{"compound": "amorphous-phase InGaZnO4", "system": "O atom (bonded to 1 In, 1 Ga and 2 Zn; 3.94 Å from the defect) at an O vacancy holding one H (charge -1; as H on metal; the missing O was bonded to 1 In, 2 Ga and 1 Zn; nearest metals Ga at 2.0 Å, Zn at 2.0 Å, Ga at 2.2 Å, In at 2.4 Å and Zn at 3.3 Å)", "method": "r2SCAN", "remark": "not checked against measurements; a learned potential made the glass; it may ionize in a larger cell; metals trap two of the electrons, and in HSE06 such forms are almost never as stable as charge +1; without the cell's charged background, about 0.2 eV higher per unit of positive charge; with the core hole its sign may differ", "ΔE_B(O 1s, initial state) with respect to the pristine-film O average [eV]": -0.81, "initial-state contribution to the O 1s binding energy shift, referenced to the same atom with no defect present [eV]": -0.03}